Within sX-LDA, hexagonal LaNi (P6₃/mmc) is found to have a near-Fermi-level density of states (DOS, window half-width ≈ 0.4 eV) of 0.895 states/eV per atom.
tetragonal Zr₂TaBi (P4/mmm) was studied in PET-MAD-S 1.6 (machine-learned potential), where its mean atomic volume equals 22.1 Å3/atom.